Computed values

According to PW6B95-D3(BJ)//ωB97X-D3(BJ), the gas-phase ligand exchange Ir(acac)(cod) + TiCl4 → Ir(cod)Cl + Ti(acac)Cl3 (acac: acetylacetonate, cod: 1,5-cyclooctadiene) (remark: not checked against measurements) has a singlet TS enthalpy at 298 K with respect to the isolated reactants (step 1 of 2) of -26.6 kJ/mol.